First-principles data

r²SCAN ΔSCF gives the beryllium–zirconium complex (BeAl–ZrAl) in AlN (charge 0, atom: Be with 4 N at 1.78 to 1.92 Å, part of the defect) (remark: such values missed their lab check, which had only other elements; functionals differ on Be's initial-state shifts) a Be 1s initial-state CLS vs. Be_Al (q = -1) of 0.63 eV and a final-state relaxation contribution to the Be 1s BE shift (reference: Be on the Al sublattice at charge -1) of 0.00 eV.
r²SCAN ΔSCF gives the arsenic–beryllium complex (AsN–BeGa) in GaN (charge +1, atom: Be with 3 N at 1.68 to 1.74 Å and 1 As at 2.21 Å, part of the defect) (remark: such values missed their lab check, which had only other elements; functionals differ on Be's initial-state shifts) a Be 1s initial-state CLS vs. Be_Ga (q = -1) of 0.90 eV and a final-state relaxation contribution to the Be 1s BE shift (reference: Be on the Ga sublattice at charge -1) of -0.10 eV.